Compound; Space group; System; Theory; Remark; Result
orthorhombic ZnSiN2; -; Zn vacancy (V_Zn) diffusion, ion charge: 2, path: the easiest that leads in all three directions; r2SCAN on a learned potential's paths; -; migration energy for three-dimensional diffusion 1.10 eV
Cu3Sr2O4Cl2; I4/mmm; (001) surface plane, a half-occupied layer of Cl termination above Sr; r2SCAN; -; surface relaxation Δz of the outer Cl atoms (relative to the slab center, outward positive) -0.27 Å
FeIr2; Cmcm; (010) surface, ending in Fe over Ir; r2SCAN; -; WF 4.78 eV
ScAgS2; P-3m1; Cl replacing S (Cl_S); r2SCAN with HSE06 band edges; further charges may be stable; "(1+/0) thermodynamic transition level above the valence band edge 1.92 eV; (1+/0) thermodynamic transition level below the conduction band edge 0.01 eV"
huntite-type HoAl3B4O12; -; Zr replacing Ho (Zr_Ho); r2SCAN with HSE06 band edges; -; emission FWHM at 300 K for hole capture in charge state 0 0.74 eV
ZnHgMg2Se4; I-42m; vacancy on the Mg sublattice (V_Mg), Δμ at the growth limit of lowest defect ΔHf; r2SCAN+rVV10 with HSE06 band edges; -; defect formation energy with EF halfway between the VBM and CBM 1.70 eV
ReTmSr2O6; Fm-3m; (110) surface plane, 2 O termination above Sr2TmReO2; r2SCAN; -; WF 3.47 eV
double perovskite NbInSr2O6; P21/c; (010) surface plane, O termination above O and Sr; r2SCAN; -; surface relaxation Δz of the outer O atoms (relative to the slab center, outward positive) -0.28 Å
WMo; Cmmm; (110) surface, ending in Mo over W and, on the other side, ending in W over Mo; r2SCAN; -; "average surface energy 3.44 J m-2; azimuthally averaged mean surface stress (tensile > 0) 3.1 N/m"
NiYSi2; Cmcm; (100) surface plane, NiYSi2 termination above NiYSi2; r2SCAN; -; surface energy per unit area 1.66 J m-2
AlFeMnTa; F-43m; (111) surface plane, Ta termination above Fe; r2SCAN; -; WF 3.79 eV
trirutile ZnSb2O6; -; Li replacing Zn (Li_Zn), Δμ at the growth limit of lowest defect ΔHf; r2SCAN with HSE06 band edges; further charges may be stable; defect formation energy with EF halfway between the VBM and CBM 1.37 eV
MgO; -; Ni interstitial migration, net charge 0; r2SCAN; this method missed its lab check; Em (3D) 0.57 eV
TaCoSr2O6; Fm-3m; H in an interstitial position (H_i); HSE06; -; "(1+/0) thermodynamic transition level above the valence band edge 2.75 eV; (1+/0) thermodynamic transition level below the conduction band edge 1.23 eV"
CdHgTeSe; R3m; (0001) surface plane, Te termination above Hg and, on the other side, Cd termination above Se; r2SCAN+rVV10; -; "average surface energy 0.63 J m-2; azimuthally averaged mean surface stress (tensile > 0) 0.0 N/m"
Ta2MnZn2O8; C2/c; (010) surface plane, 4 O termination above 2 O; r2SCAN+U; -; surface relaxation Δz of the outer O atoms (relative to the slab center, outward positive) 0.05 Å